r2SCAN+rVV10//rev-vdW-DF2 predicts that the reaction dmpd* → CH3C(CH)CHC(CH2)CH3* + H* on Ru(0001) (dmpd: 2,4-dimethylpentadienyl) (remark: the same calculation in rev-vdW-DF2 missed its lab check) has an activation energy from the adsorbed reactant of 0.30 eV. DD-PBE0 gives a substitutional fluorine impurity (F_O) in amorphous In-Ga-Zn-O of composition In:Ga:Zn = 10:1:1 (remark: a learned potential made the glass; not checked against measurements) a standard deviation across sites of the reaction energy ΔE for V_O (q = +2) + ½F2 → filled vacancy (q = +1) at EF = E_CBM of 0.37 eV.